Calculations on the complex formed by a substitutional fluorine impurity at the oxygen site and a substitutional yttrium impurity at the aluminum site (F_O–Y_Al) in sapphire (alumina) (lowest-energy configuration for each charge state) with HSE (remark: not checked against measurements) yield a change in defect formation energy at -1.5% volumetric strain under hydrostatic deformation, charge state +1, Fermi level at the VBM of 344 meV, a change in defect formation energy at +1.5% volumetric strain under hydrostatic deformation, charge state +1, Fermi level at the VBM of -339 meV, an E_form(ε_biax = -2%) − E_form(ε_biax = 0), (001) plane, q = +1, E_F = E_V of 984 meV, an E_form(ε_biax = +2%) − E_form(ε_biax = 0), (001) plane, q = +1, E_F = E_V of -740 meV, a change in defect formation energy at -1% strain under uniaxial stress along [100] for charge state +1, most favorable orientation, Fermi level at the VBM of 152 meV and a change in defect formation energy at +1% strain under uniaxial stress along [100] for charge state +1, most favorable orientation, Fermi level at the VBM of -150 meV.